DFT results

crystal	case	method	remark	result
Si(100)-(2×1), with one NH2 and one H on each dimer, and every NH2 on the same side of the row	reaction N-H* + MoO2Cl2 → N-MoO2Cl* + HCl (first ligand exchange), 1.18 nm² cell	HSE06-D3(BJ)//r²SCAN+rVV10	not checked against measurements	binding energy before reaction (negative if bound) -1.36 eV; reaction energy ΔE, separated reactants → separated products -0.22 eV; ΔE_rxn from the separated reactants to the adsorbed products, prior to desorption -1.16 eV; energy required to desorb the gaseous product 0.94 eV
OH-terminated α-cristobalite SiO2(101), 4.9 single SiOH/nm²	reaction O-SiMe3* + O3 → O-SiMe2(OOOMe)* (oxidant's insertion; following O-H* + SiMe3(NMe2) → O-SiMe3* + HNMe2; the grafted Si is bonded to one O of the surface), cell cross-section 1.63 nm² parallel to the surface	r²SCAN+rVV10	not checked against measurements	binding energy before reaction (negative if bound) -0.36 eV; ΔE_rxn from the separated reactants to the product -3.14 eV; best-site reaction energy, separated reactants to product (best of the sites found) -3.25 eV